DFT results

r2SCAN+rVV10 gives Rh₂K₃Cl₉ in P6₃/mmc a mean Bader charge (K) of 0.88 e, a mean Bader charge (Rh) of 0.98 e and a mean Bader charge (Cl) of -0.51 e. r2SCAN+rVV10 gives CdLiRb₂Br₅ in Cmc2₁ a mean Bader charge (Rb) of 0.84 e, a mean Bader charge (Li) of 0.90 e, a mean Bader charge (Cd) of 1.09 e and a mean Bader charge (Br) of -0.73 e. r2SCAN gives In₆Au₄K in P6̄m2 a mean Bader charge (K) of 0.77 e, a mean Bader charge (Au) of -0.95 e and a mean Bader charge (In) of 0.50 e. r2SCAN predicts that NiDyP in P6₃/mmc has a mean Bader charge (Dy) of 1.68 e, a mean Bader charge (Ni) of -0.46 e and a mean Bader charge (P) of -1.22 e. r2SCAN gives RuAg₂Sr₂O₆ in C2/m a mean Bader charge (Ag) of 0.57 e, a mean Bader charge (Sr) of 1.62 e, a mean Bader charge (Ru) of 2.22 e and a mean Bader charge (O) of -1.10 e. r2SCAN+rVV10 gives SnGaAgTe₄ in I4̄ a mean Bader charge (Ag) of 0.12 e, a mean Bader charge (Ga) of 0.68 e, a mean Bader charge (Sn) of 0.77 e and a mean Bader charge (Te) of -0.39 e. r2SCAN predicts that La₄Ca₃O₉ in R3 has a mean Bader charge (Ca) of 1.56 e, a mean Bader charge (La) of 2.05 e and a mean Bader charge (O) of -1.43 e. r2SCAN gives Au₄Y in I4/m a mean Bader charge (Y) of 1.84 e and a mean Bader charge (Au) of -0.46 e. r2SCAN predicts that Zr2V3Mn in R-3m has a mean Bader charge (Zr) of 1.07 e, a mean Bader charge (V) of -0.30 e and a mean Bader charge (Mn) of -1.26 e. r2SCAN+U gives LiV₂O₇P in P2₁ a mean Bader charge (Li) of 0.91 e, a mean Bader charge (V) of 2.23 e, a mean Bader charge (P) of 3.90 e and a mean Bader charge (O) of -1.32 e. r2SCAN gives AlY₄SeS₂ in P2/m a mean Bader charge (Y) of 1.66 e, a mean Bader charge (Al) of -1.81 e, a mean Bader charge (Se) of -1.56 e and a mean Bader charge (S) of -1.64 e. r2SCAN predicts that PdZn2In in Cmcm has a mean Bader charge (Pd) of -0.78 e, a mean Bader charge (Zn) of 0.18 e and a mean Bader charge (In) of 0.42 e. r2SCAN+rVV10 predicts that Pu₂CeNaSe₄ in P2/m has a mean Bader charge (Na) of 0.85 e, a mean Bader charge (Ce) of 1.65 e, a mean Bader charge (Pu) of 1.49 e and a mean Bader charge (Se) of -1.37 e. r2SCAN predicts that PtRh₂Ca₈ in Cm has a mean Bader charge (Ca) of 1.13 e, a mean Bader charge (Rh) of -3.16 e and a mean Bader charge (Pt) of -2.70 e. r2SCAN+rVV10 gives C18H48Ge4Si in R3 a mean Bader charge (Ge) of 0.80 e, a mean Bader charge (Si) of 2.35 e, a mean Bader charge (C) of -0.33 e and a mean Bader charge (H) of 0.01 e. r2SCAN gives Pt₂IrLa₆N in P2₁/c a mean Bader charge (La) of 1.31 e, a mean Bader charge (Ir) of -1.89 e, a mean Bader charge (Pt) of -2.09 e and a mean Bader charge (N) of -1.82 e.